DFT results

[ωB97M-V/SMD//B3LYP-D4 with no outer waters] [As(C2H3O2)(OH)2](aq), trigonal pyramidal, singlet, ligand bound by 1 carboxyl O; ligand, in any protonation state: acetate: intrinsic atomic orbital charge on As = 1.40 e, intrinsic atomic orbital charge on the acetate ligand = -0.54 e, mean intrinsic atomic orbital charge per hydroxide ligand = -0.43 e, intrinsic atomic orbital charge on the most positive H = 0.416 e